First-principles data

N2H4* → NH2NH* + H* on Mo(110) precovered with 2.9 (CH3)3CN/nm², lateral cell area: 1.75 nm²
functional: harmonic transition-state theory on RPBE//rev-vdW-DF2
remark: any barrier to entering the layer is left out
log10 of the reactive sticking coefficient at 300 °C, neglecting site blocking by the layer: -8.2

reaction Ru(Me-amd)2(CO)2* → Ru(Me-amd)(CO)2* + Me-amd* on Ru(0001) precovered with 5.0 CH3 per nm², 1.59 nm² cell, Me-amd: N,N'-dimethylacetamidinate
functional: harmonic transition-state theory on RPBE//rev-vdW-DF2
remark: any barrier to entering the layer is left out; DFT didn't follow the whole path; may be too fast, as any rise to the separated fragments isn't counted
log10 of the reactive sticking coefficient at 300 °C, neglecting site blocking by the layer: -30.6